{"formula": "TaSi2", "sg": "P6222", "case": "interstitial B next to a vacancy of Ta, in a hole beside the vacant site", "xc": "DFT-PBEsol", "remark": "not checked against measurements", "formation energy relative to that of off-center B on Ta's site [eV]": -0.60, "relative formation energy of B (most stable site = 0) under extreme Ta-rich conditions, at which a native defect forms at no energy cost [eV]": 4.95, "relative formation energy of B (most stable site = 0) under extreme Si-rich conditions, at which a native defect forms at no energy cost [eV]": 0.00, "formation energy relative to the most stable B site, at the midpoint of the chemical potential range [eV]": 1.84}